First-principles data

Formula & Symmetry & Case & Functional & Remark & Result \\
\hline
In₅RbS₈ & C2/m, No. 12 & indium-on-sulfur antisite defect, site 4i at 0.26 0 0.35 & DFT-HSE06 & further charges may be stable & (3+/+) CTL above the VBM 1.64 eV; (3+/+) CTL below the CBM 0.69 eV; (+/−) CTL above the VBM 2.30 eV; (+/−) CTL below the CBM 0.04 eV; (−/3−) CTL above the VBM 2.30 eV; (−/3−) CTL below the CBM 0.03 eV \\
InGaZnO4 & P2/m & Si on Ga's site next to a vacancy of O, an ordered alloy & DFT-HSE06 & - & (3+/+) CTL above the VBM 2.25 eV; (3+/+) CTL below the CBM 0.73 eV \\